{"compound": "wurtzite SiGe", "space_group": "P63mc", "method": "LDA", "V/N [A^3/atom]": 20.6}
{"compound": "cubic Cs4 S4 Sn1", "space_group": "P-43m, No. 215", "system": "+2.4% isotropic strain within the (001) plane", "method": "PET-OMat-S (machine-learned potential)", "V/N [A^3/atom]": 41.5}
{"compound": "cubic ordered GaAs0.25P0.75", "space_group": "P-43m, No. 215", "method": "PET-MAD-S 1.6 (machine-learned potential)", "V/N [A^3/atom]": 20.9}
{"compound": "monoclinic ordered SnSe1.25S0.75", "space_group": "Cm, No. 8", "method": "MACE-MPA-0+D3(BJ) (machine-learned potential)", "incompressibility [GPa]": 31}
{"compound": "orthorhombic ordered W0.75Mo0.25Se2", "space_group": "Imm2, No. 44", "system": "-2.25% isotropic strain within the (010) plane", "method": "PBE+D3(BJ)", "remark": "doubtful", "CBM effective mass [m₀]": 0.41}
{"compound": "L12 Pt3Mn", "space_group": "Pm-3m, No. 221", "method": "PBE", "remark": "doubtful", "mean magnitude of the group velocity on the Fermi surface [10⁵ m/s]": 3.894}
{"compound": "orthorhombic Fe2 Ni3 Pt3", "space_group": "Cmmm, No. 65", "method": "EAM (force field)", "GH [GPa]": 49.07, "Young's modulus (Voigt–Reuss–Hill average) [GPa]": 135.7}
{"compound": "zinc-blende GaAs", "space_group": "F-43m, No. 216", "method": "r2SCAN", "crystal density [g cm⁻³]": 5.278, "⟨dNN⟩ [Å]": 2.454, "cell length a [Å]": 5.667, "⟨dNN⟩ (As site, 4-fold coordination) [Å]": 2.454, "experiment": "density 5.32 g/cm³ (semi-insulating), a = 5.64 Å (zinc-blende)"}
{"compound": "Ni2GaSb", "space_group": "Pmn21", "system": "+1.2% uniaxial strain along [001]", "method": "PBEsol", "cell length a [Å]": 3.625, "unit-cell edge length b [Å]": 5.511, "cell parameter along the c axis [Å]": 5.936, "crystal density [g cm⁻³]": 8.650, "⟨dNN⟩ [Å]": 2.419, "minimum first-shell coordination distance d_min of Ni [Å]": 2.383}
{"compound": "orthorhombic Ba2 In1 Se5 Y1", "space_group": "Cmc21, No. 36", "system": "+4.5% isotropic strain within the (001) plane", "method": "PBEsol", "CBM effective mass [m₀]": 0.20}
{"compound": "hexagonal Fe3 Ge1 O1 S4", "space_group": "P-6m2, No. 187", "method": "PET-OMat-S (machine-learned potential)", "frequency of the lowest Γ-point optical mode (negative values denote imaginary frequencies) [cm-1]": -86.71}
{"compound": "Nb4AlC3 MAX phase", "system": "-1.5% isotropic strain within the (11-20) plane", "method": "PET-OMAD-S (machine-learned potential)", "V/N [A^3/atom]": 12.5}
{"compound": "Ge1 S4 Sb2", "system": "two-dimensional crystal", "method": "r2SCAN+rVV10", "remark": "doubtful", "IP [eV]": 5.13}
{"compound": "MnNi3Al2", "space_group": "P4/mmm", "system": "-2.25% uniaxial strain along [100]", "method": "PET-OMat-S (machine-learned potential)", "elastic strain energy [meV atom⁻¹]": 0.740, "longitudinal stress in uniaxial tension (+) or compression (−) [GPa]": -0.980}
{"compound": "rhombohedral Co1 Pd1", "space_group": "R-3m, No. 166", "system": "under uniaxial strain of -0.5% in the [0001] direction", "method": "PBEsol", "net magnetic moment μ [μB/atom]": 1.08, "experiment": "unstrained Co1 Pd1 (phase not stated): saturation moment per atom 1.16 μB"}
{"compound": "cubic RbCdF3", "method": "LDA+U", "static εr": 19.6}